1. thermal ALD cycle IrCl(CO)₃ / purge / B₂H₆ / purge for Ir on Ir(111), doses: 10 Pa for 2 s then 100 Pa for 10 s, with 5 s purges: a mean-field microkinetic model on RPBE//rev-vdW-DF2 (worse than guessing on published processes) (remark: this model missed its lab check; the model has no sink for the precursor's carbon, so any that stays limits growth; saturation is unsure, as dense layers rebuild the surface; unlimited, CVD-like growth from an endless supply of gas) net Ir deposition per ALD cycle at 300 °C 33 atoms/nm², net Ir deposition per ALD cycle at 400 °C 730 atoms/nm²